Calculated properties

Q: What does PET-OMat-S (machine-learned potential) give for MoWO$_6$ (P4mm, #99) (remark: doubtful: the cell and its end members may not have kept one structure)?
A: The energy of mixing from WO3 and MoO3 in the P4/nmm structure is 8.452 meV/atom.